First-principles data

| Formula | Space group | Method | Remark | Result |
|---|---|---|---|---|
| RbLiTe | P4/nmm | PBEsol | doubtful | hole mass (harmonic mean over directions) 0.736 m_e |
| Cr₂CoAl₃ | P4/mmm | WC | not the ground state | density of states within about 0.2 eV of the Fermi level 0.523 states/eV per atom; spin polarisation near the Fermi level -22.77 %; largest spin moment on one atom 2.274 μB |
| MgCd₅Se₆ | P3m1 | PET-OMAD-S+D3(BJ) (machine-learned potential) | - | volume 26.9 Å³ per atom |
| Sr₃CaO₄ | Cmmm | MACE-MPA-0+D3(BJ) (machine-learned potential) | - | volume 16.3 Å³ per atom |